{"formula": "BaSnHfTiO₆", "sg": "F4̄3m", "xc": "DFT (PBE)", "relative permittivity ε_r (electronic contribution, averaged over directions)": 6.875}
{"formula": "TaAl", "sg": "Cmmm", "xc": "DFT (r2SCAN)", "cell volume per atom [Å3/atom]": 16.6}